First-principles data

* SrCa2SSe2 (Immm, no. 71), under biaxial strain of -3.6% in the (001) plane: r2SCAN meta-GGA static permittivity 10.6
* chalcopyrite ZnSiAs2 (I-42d, no. 122): r2SCAN meta-GGA static permittivity 12.6
* RbMgInBr6 (P312, no. 149), cell parameters taken from RbCdInBr6: r2SCAN+D3(BJ)-ATM static permittivity 6.3
* AgAl3As2Te2 (P-4m2, no. 115), (100) biaxial strain, ε_∥ = +1.6%, ε_⊥ = 0: r2SCAN meta-GGA (remark: doubtful) static permittivity 10.2
* Ag2HgBr2I2 (P1, no. 1), under biaxial strain of +0.75% in the (010) plane: DFT (PBEsol) (remark: doubtful) static permittivity 9.1
* Ti2Ru3P2 (R3m): DFT (PBEsol) (remark: doubtful) static permittivity 57.1
* Rb2WO2F4 (C2/m, no. 12): DFT (PBEsol) static permittivity 11.1
* Rb2AcYTe4 (P2/m): DFT (PBEsol) static permittivity 13.1
* CsCdClBr2 (P2_1/m, no. 11): r2SCAN meta-GGA static permittivity 7.8
* RbAg3Te2 (P-3m1): DFT-LDA static permittivity 8.5
* SrHgO2 (P6_3/mmc, no. 194), cell parameters taken from CaHgO2: r2SCAN meta-GGA static permittivity 6.4
* CdSiGeO5 (C2/c, no. 15): r2SCAN meta-GGA static permittivity 11.3
* CuBS2 (I-42d, no. 122), (110) biaxial strain, ε_∥ = +3%, ε_⊥ = 0: DFT (PBEsol) static permittivity 10.1
* Sr2AlNbO6 (Fm-3m, no. 225), [111] axis strained by +4.5%, remaining dimensions unchanged: DFT (PBEsol) static permittivity 40.7 [experimental value: unstrained Sr2AlNbO6 (Fm-3m): static permittivity 25 (ceramic, microwave frequency)]
* CsAcS2 (P63/mmc): DFT (PBEsol) static permittivity 11.8
* RbLiF2 (Cmcm): r2SCAN meta-GGA static permittivity 5.9
* InAl2P3 (Cc, no. 9): DFT (PBEsol) static permittivity 11.6
* Mg2Zn2CdS2Te3 (Cm): r2SCAN meta-GGA static permittivity 9.2
* Fr2Rb4I5Br (C2/m, no. 12): DFT (PBEsol) static permittivity 5.7
* NaGaGeO4 (I-4, no. 82): DFT (PBEsol) static permittivity 6.7
* Ca4TeSeF4 (Cmmm, no. 65): r2SCAN meta-GGA static permittivity 15.9
* BaCa2F6 (Immm, no. 71): DFT (PBEsol) static permittivity 9.4
* CsAgMgTe2 (I-4m2), on the lattice of CsAgCdTe2: DFT (PBEsol) static permittivity 10.8
* LuNbS4 (C2/c, no. 15): r2SCAN meta-GGA (remark: doubtful) static permittivity 37.0